Calculated properties

Co2PtCu4Al3 [P3m1], neutral Cu antisite on the Co site (11-fold site), vs. pure elements, 30 atoms/cell by PBEsol => defect formation enthalpy ΔH_f -0.49 eV
FeCo9 [P-6m2] by revTPSS (remark: doubtful: it includes the strain energy of another functional's geometry) => E_f 0.03 eV per atom
Cs2CaCd2S4 [C2/m], (010) surface plane, 4.2-Å-thick slab by MS1 => IP 4.53 eV
Mo7Ag [C2/m] by r2SCAN+rVV10 => N(E) within ~0.4 eV of E_F 0.663 states/eV per atom